Calculated properties

* VFe3P4O16 [Pm, no. 6]: PBE+U lattice parameter a 4.890 angstrom, cell length b 5.902 angstrom, c-axis lattice parameter 10.00 angstrom, β (conventional cell) 90.10 °
* TiCoAl2 [P3m1, no. 156]: SevenNet-l3i5 (machine-learned potential) (remark: doubtful: it relaxed to a cell whose proportions differ from the given one's by over 8%) lowest zone-centre optic mode frequency (negative when imaginary) 137.0 cm-1
* CSi3 [P3m1, no. 156]: MACE-MPA-0 (machine-learned potential) second-order elastic constant C44 50.81 GPa
* Ge2BiAsTe5 [P3m1, no. 156]: optB88-vdW heat of formation -0.12 eV atom⁻¹
* SrGaAl2Si [P-3m1, no. 164], under uniaxial strain of +2% in the [1-100] direction: WC electronic density of states near the Fermi level (within about 0.2 eV) 0.325 states/eV per atom
* Ga2ScN3 [P3m1, no. 156], at the lattice parameters of Ga2AlN3: vdW-DF-cx calculated E_gap 2.66 eV
* ordered In0.75Ga0.25Sb0.25P0.75 [R3m, no. 160], -1.5% (0001) biaxial strain: HSE06 calculated direct gap Eg,dir 0.832 eV
* KCuH2O2 [C2, no. 5]: PBEsol calculated direct gap Eg,dir 2.413 eV